Computed values

Calculations on the reaction MoO2Cl2 → MoO2Cl* + Cl* at a full inhibitor layer of pyridine (bound by pyridine → C5H4N* + ½ H2; 4.7 per nm²), less one molecule per cell, on bare Cu(111) (1.48 nm² cell, gas at 10 Pa) with transition-state theory on rev-vdW-DF2//r2SCAN+rVV10 (remark: not checked against measurements; the inhibitors move aside, over an unknown barrier; the product can fall back, so it assumes a further step that takes 1 s; with estimated vibrations) yield a lg(r_net / s⁻¹) per site, competing pathways excluded, T = 250 °C of -0.9, a lg(r_net / s⁻¹) per site, competing pathways excluded, T = 400 °C of -3.5 and a lg(r_net / s⁻¹) per site, competing pathways excluded, T = 550 °C of -5.2. With transition-state theory on r2SCAN+rVV10, we obtain for the reaction F* + Hf(NMe2)4 → NMe2* + HfF(NMe2)3 (Hf(NMe2)4 = tetrakis(dimethylamido)hafnium) on amorphous Si3N4 functionalized with fluorine at 4.3 atoms/nm² and NH at 4.3 groups/nm² (1.16 nm² slab cell, gas phase at 10 Pa) (remark: this method missed its lab check on sticking probabilities; its edge-sharing tetrahedra may be unusually reactive; one patch of a glass that a learned potential made; the slab has a lower form; with estimated vibrations) a lg(r_net / s⁻¹) per site, competing pathways excluded, T = 150 °C of -2.6, a lg(r_net / s⁻¹) per site, competing pathways excluded, T = 250 °C of -3.1, a lg(r_net / s⁻¹) per site, competing pathways excluded, T = 350 °C of -3.5 and a lg(r_net / s⁻¹) per site, competing pathways excluded, T = 450 °C of -3.7. Calculations on the reaction RuO4 → RuO3* + O* at a full inhibitor layer of aniline (bound by aniline → C6H6N* + ½ H2; 1.9 per nm²), less one molecule per cell, on clean ruthenium (0001) surface (1.57 nm² slab cell, gas phase at 10 Pa) with transition-state theory on rev-vdW-DF2//r2SCAN+rVV10 (remark: not checked against measurements; an unconfirmed saddle; its electronic state is in doubt; with estimated vibrations) yield a lg(r_net / s⁻¹) per site, competing pathways excluded, T = 150 °C of 4.3, a lg(r_net / s⁻¹) per site, competing pathways excluded, T = 250 °C of 4.3 and a lg(r_net / s⁻¹) per site, competing pathways excluded, T = 350 °C of 4.2. With transition-state theory on HSE06-D3(BJ)//r2SCAN+rVV10, we obtain for the reaction OH* + ethanedithiol → C2H5S2* + H2O (ethanedithiol = 1,2-ethanedithiol) on amorphous SiO2 film surface with an areal OH density of 4.1/nm² (1.45 nm² slab cell, gas phase at 10 Pa) (remark: r2SCAN+rVV10 missed its lab check on sticking probabilities; one patch of a glass that a learned potential made; the slab has a lower form) a lg(r_net / s⁻¹) per site, competing pathways excluded, T = 150 °C of -10.8, a lg(r_net / s⁻¹) per site, competing pathways excluded, T = 250 °C of -9.1, a lg(r_net / s⁻¹) per site, competing pathways excluded, T = 350 °C of -8.0 and a lg(r_net / s⁻¹) per site, competing pathways excluded, T = 450 °C of -7.1.